Calculated properties

We ran r²SCAN+D4 on Ca5MgS6 (010) (space group C2/m, no. 12) (17.7 Å thin film) and found that its computed lowest direct band-gap energy E_dir is 2.698 eV.
When the (110) surface of ScPdIn2 (space group C2/m) (4.5 Å film) is calculated with DFT (r2SCAN), the computed band-gap energy is 0.00 eV.